Simulation summary

BeB2Se4 (P42/m)
functional: DFT-r2SCAN
net spin moment: 0.00 μB per atom

monoclinic Y4Nb3O12(AsO4) (P2)
functional: r2SCAN+rVV10
net spin moment: 0.00 μB per atom

hexagonal SrPt3Be2 (P6/mmm)
functional: DFT-PBEsol
net spin moment: 0.00 μB per atom

Li2YIO6 (R-3)
functional: DFT-r2SCAN
net spin moment: 0.00 μB per atom

tetragonal Li2Ag5In (P4/mmm)
functional: DFT-r2SCAN
net spin moment: 0.00 μB per atom

tetragonal RbF3 (I41/amd)
functional: r2SCAN+rVV10
net spin moment: 0.00 μB per atom

orthorhombic CsHoCdTe3 (Cmcm)
functional: DFT-r2SCAN
remark: 4f moments left out
net spin moment: 0.00 μB per atom

hexagonal NaZr3Te3 (P63/m)
functional: r2SCAN+rVV10
net spin moment: 0.00 μB per atom

LiZrCl4 (P2/m)
functional: HSE06+D3
net spin moment: 0.00 μB per atom

tetragonal Mg2Rh4PdB2As (P4/mbm)
functional: DFT-r2SCAN
net spin moment: 0.00 μB per atom

hexagonal WRu4B7 (P-6m2)
functional: DFT-r2SCAN
net spin moment: 0.00 μB per atom

tetragonal Y2Ti2Si2H (I4/mmm)
functional: r2SCAN+rVV10
net spin moment: 0.29 μB per atom

monoclinic BaPbLaF7 (Cm)
functional: DFT-r2SCAN
net spin moment: 0.00 μB per atom

CdPoF6 (R-3)
functional: DFT-r2SCAN
net spin moment: 0.00 μB per atom

cubic LiMgTl2 (Fm-3m)
functional: DFT-PBEsol
net spin moment: 0.00 μB per atom

orthorhombic Nb5W (Cmmm)
functional: DFT-r2SCAN
net spin moment: 0.00 μB per atom

Li3TaS4 (Pmmm)
functional: DFT-PBE
net spin moment: 0.00 μB per atom

orthorhombic Na7(HPO4)2(PO4) (Pmn21)
functional: DFT-PBEsol
net spin moment: 0.00 μB per atom

cubic Ho3InN (Pm-3m)
functional: DFT-r2SCAN
remark: 4f moments left out
net spin moment: 0.00 μB per atom

tetragonal La3YSb2 (P-4m2)
functional: DFT-r2SCAN
remark: the magnetic order is undecided
net spin moment: 0.04 μB per atom

RbCaF3 (I4/mcm)
functional: DFT-HSE06
net spin moment: 0.00 μB per atom

rhombohedral KNaCeTeO6 (R3)
functional: r2SCAN+rVV10
net spin moment: 0.00 μB per atom

LaRh (P63/mmc)
functional: DFT-r2SCAN
net spin moment: 0.00 μB per atom

CaO2 (I4/mmm)
functional: DFT-HSE06
net spin moment: 0.00 μB per atom

rhombohedral La2CI (R-3m)
functional: DFT-r2SCAN
net spin moment: 0.04 μB per atom

tetragonal ZrGa (I41/amd)
functional: DFT-r2SCAN
net spin moment: 0.00 μB per atom

YPtGa (Pnma)
functional: DFT-r2SCAN
net spin moment: 0.00 μB per atom

orthorhombic YPdZn (Pnma)
functional: DFT-r2SCAN
net spin moment: 0.00 μB per atom

orthorhombic RbLu2O2F3 (Cmmm)
functional: DFT-r2SCAN
net spin moment: 0.00 μB per atom

hexagonal BaZnSi (P63/mmc)
functional: DFT-r2SCAN
net spin moment: 0.00 μB per atom

cubic Li4Br3Cl (Pm-3m)
functional: r2SCAN+rVV10
net spin moment: 0.00 μB per atom

hexagonal Pd2TeSe (P-6m2)
functional: DFT-PBEsol
net spin moment: 0.00 μB per atom